First-principles data

* wurtzite zinc monoxide (P6₃mc), oxygen divacancy, charge +1, spin 1/2, about C1 symmetry, nucleus: O with 4 Zn at 1.93 to 2.01 Å, 3.22 Å from the atom with the most spin: r2SCAN on HSE06 geometries (remark: this charge is never the stable one) quadrupole coupling eQVzz/h of ¹⁷O -0.79 MHz, net spin on the atom (in its Voronoi cell) 0.029 electrons
* the Al vacancy on Al-terminated I4/mmm Al4Ca(112), ideal cut, lowest-energy termination: RPBE (remark: the same calculation in r2SCAN missed its lab check on pure metals' adatoms; a lower path may exist) migration barrier (across [-110]) 1.01 eV, activation energy of diffusion, formation plus migration (across [-110], stoichiometric crystal at 300 °C) 1.80 eV
* decomposition of surface-bound RuH₂(PF₃)₂ to RuH₂(PF₃)* and PF₃* on Ru/Si-terminated CsCl-type RuSi (110): RPBE//rev-vdW-DF2 (remark: the barrier may be too low, as DFT didn't follow the whole path) activation barrier from the adsorbed reactant 1.04 eV
* bare Rh(111), ordered monolayer of the phosphonic acid C12H27O3P (R-PO(OH)2 → RPO3H* + ½ H2, R = dodecyl), 4.6 molecules per nm², 2 per cell: rev-vdW-DF2 number of gauche bonds in the tails 0 per cell, mean number of bonds to the surface 2 per molecule, mean bond length from the molecule's O to the surface's Rh 2.12 Å
* the gas-phase reaction RhCp(CO)(N2) → RhCp(CO) + N2: PBE0-D3(BJ) (remark: not checked against measurements; a ground state's spin is unsure) bond dissociation enthalpy at 298 K 114.9 kJ/mol, reaction entropy at 298 K and 1 bar 149 J/(mol K)
* Bi-substituted rutile TiO₂ with interstitial hydrogen (8-f.u. supercell, 1 Bi_Ti, 1 H_i), most favorable arrangement found, P1 symmetry, no external stress: DFT-PBEsol (remark: not checked against measurements) lowest zone-center optical phonon (25-atom cell, no LO-TO splitting) 56 cm-1, highest zone-center optical phonon (25-atom cell, no LO-TO splitting) 3332 cm-1
* amorphous Al2O3 on amorphous InGaZn4O7, O vacancy with added 2 H (charge +4; 0.3 Å into the amorphous InGaZn4O7 from the interface; nearest its centre are O at 0.6 Å, H at 1.5 Å and Zn at 1.8 Å) in a stack: PBEsol on HSE06 geometries (remark: atoms' shifts narrowly missed their lab check; one small model of the interface; includes a wider rearrangement of the stack; atoms move off their sites; the passivant doesn't stay bonded at the defect) initial-state Zn 2p binding-energy shift caused by the defect (one atom 4.0 Å from the defect's centre) 0.22 eV, initial-state Al 2p binding-energy shift caused by the defect (one atom 4.1 Å from the defect's centre, the 3rd highest in value of 3 sorts there) 0.70 eV, initial-state Al 2p binding-energy shift caused by the defect (one atom 4.1 Å from the defect's centre, the 2nd highest in value of 3 sorts there) 0.89 eV, initial-state Al 2p binding-energy shift caused by the defect (one atom 4.1 Å from the defect's centre, the highest in value of 3 sorts there) 1.67 eV, initial-state Ga 2p binding-energy shift caused by the defect (one atom 4.4 Å from the defect's centre) 0.67 eV, initial-state Zn 2p binding-energy shift caused by the defect (one atom 5.0 Å from the defect's centre) 0.36 eV
* amorphous In-Ga oxide (In:Ga = 1:2), O atom (bonded to 1 In and 2 Ga; 3.99 Å from the defect) at an O vacancy holding one H (charge -1; as H on metal; the missing O was bonded to 4 Ga; nearest metals Ga at 1.7 Å, Ga at 2.0 Å, Ga at 2.2 Å, Ga at 2.2 Å and Ga at 3.3 Å): DFT (r2SCAN) (remark: not checked against measurements; a learned potential made the glass; it may ionize in a larger cell; metals trap two of the electrons, and in HSE06 such forms are almost never as stable as charge +1; without the cell's charged background, about 0.2 eV higher per unit of positive charge; with the core hole its sign may differ) initial-state O 1s binding-energy shift (relative to its element's mean in the defect-free film) 0.39 eV, initial-state O 1s binding-energy shift (relative to the same atom without the defect) 0.55 eV